DFT results

beta-gallium monosulfide (space group P63/mmc), P63/mmc before relaxation by HSE06+D3(BJ) (remark: doubtful: it includes the strain energy of another functional's geometry) → formation energy -0.8 eV per atom; vs measured: formation enthalpy = -194.1 kJ/mol, or -1.006 eV/atom (298 K)
NiAl2S4 (space group C2/m) by r²SCAN+rVV10 → formation energy -1.1 eV per atom
Ni2Ge3O8 (space group C2/m) by r²SCAN+rVV10 → formation energy -1.6 eV per atom
Ba2Sr2CaO5 (space group Cm) by LDA → formation energy -2.9 eV per atom
NbWIrCu (space group Pmm2) by PBEsol → formation energy -0.1 eV per atom
Ca2ZnO2Br2 (space group C2/m) by RPA@r²SCAN → formation energy -2.4 eV per atom
BaMgAg2Al2 (space group P-3m1) by LDA → formation energy -0.3 eV per atom
Si3C (space group R-3m) by PET-OMat-S (machine-learned potential) → formation energy 0.3 eV per atom
RhNiAl2 (space group P4/mmm) by optB86b-vdW → formation energy -0.8 eV per atom
MgSc2In (space group Fm-3m) by SevenNet-l3i5 (machine-learned potential) → formation energy -0.3 eV per atom
Ba2MnH7 (space group Cm) by RPA@r²SCAN (remark: doubtful: it includes the strain energy of another functional's geometry) → formation energy -0.4 eV per atom
HfZr2Pt3Ga3 (space group Amm2) by PET-OMAD-S (machine-learned potential) → formation energy -1.0 eV per atom
Zn2AlGa3O8 (space group R-3m) by MACE-MPA-0 (machine-learned potential) → formation energy -2.1 eV per atom
ZrSi2C3 (space group Imm2) by PET-OMAD-S (machine-learned potential) → formation energy -0.1 eV per atom
Ga2AsSb (space group R-3m) by SOGGA11 → formation energy -0.1 eV per atom
PTaO4 (space group Amm2) by r²SCAN+D3(BJ)-ATM (remark: doubtful: it includes the strain energy of another functional's geometry) → formation energy -2.4 eV per atom